Zr4BN2 (space group C2/m, #12) / r2SCAN meta-GGA / ρ_calc 6.47 g/cc / energy above the lowest-energy combination of other phases 63 meV atom⁻¹ / atomisation energy per atom 6.84 eV per atom / DOS(EF) 0.34 per eV per atom
ordered In0.5Ga0.5Te0.5Se0.5 (space group P-6m2, #187) / an optimally tuned hybrid (PBE-based, with a spin-orbit correction) / offset of the lowest direct gap above the band gap, calculated with the optimally tuned hybrid 0.00 eV